Computed values

RbFeO6I (space group P312), (11-20) surface, 5.0 Å film by HSE06 → surface energy 0.51 J/m^2
rock-salt gallium monotelluride(110) surface (space group Fm3̄m), t_film = 6.1 Å by PBEsol → surface energy 0.52 J/m^2
BaCu2S2 (space group Pnma), (001) surface, 15.3 Å film by LDA (remark: doubtful: it includes the strain energy of another functional's geometry) → surface energy 1.05 J/m^2
PtPd₅(100) surface (space group C2/m), t_film = 9.0 Å by EAM (force field) → surface energy 1.64 J/m^2
CoPdNi₃(010) surface (space group Cm), t_film = 5.1 Å by EAM (force field) → surface energy 1.95 J/m^2
Sc4Pd2Ag (space group R-3m), (0001) surface, 22.2 Å film by PET-OMat-S (machine-learned potential) → surface energy 0.86 J/m^2
Au₂Cu₃In(101̄0) surface (space group P6̄2m), t_film = 17.0 Å by optPBE-vdW (remark: doubtful: it includes the strain energy of another functional's geometry) → surface energy 0.77 J/m^2
Mg₆Pt₂Ag(101̄0) surface (space group P3̄m1), t_film = 15.9 Å by r2SCAN+SOC (remark: doubtful: it includes the strain energy of another functional's geometry) → surface energy 1.06 J/m^2
BaCaSb(100) surface (space group P4/nmm), t_film = 12.3 Å by r2SCAN+SOC → surface energy 0.44 J/m^2
Sc₆PtCu₅(010) surface (space group Cmmm), t_film = 13.6 Å by r2SCAN+SOC (remark: doubtful: it includes the strain energy of another functional's geometry) → surface energy 1.43 J/m^2
Y₄Ge₂N(001) surface (space group I4/mmm), t_film = 7.5 Å by TM (remark: doubtful: it includes the strain energy of another functional's geometry) → surface energy 1.00 J/m^2
CuInSn2 (space group P4/mmm), (110) surface, 4.5 Å film by HSEsol (remark: doubtful: it includes the strain energy of another functional's geometry) → surface energy 0.57 J/m^2